Simulation summary

- Ru (0001), bare, dicarbonyl(cyclopentadienyl)cobalt adsorbed on a full inhibitor layer of aniline (bound by aniline → C6H6N* + ½ H2; 1.9 per nm²), in-plane cell area 1.57 nm², pressure of the gas 10 Pa: transition-state theory on optB88-vdW//r2SCAN+rVV10 (remark: not checked against measurements; with estimated vibrations) log₁₀ of the equilibrium fractional surface coverage of the undissociated molecule at 250 °C, reactions excluded 0.0
- atomic H adsorbed on bare monoclinic HfO2(-111), 0.76/nm² coverage: rev-vdW-DF2//r2SCAN+rVV10 (remark: not checked against measurements) ΔE_ads (negative means binding) -1.32 eV, Ead referenced to 0.5 H2 1.11 eV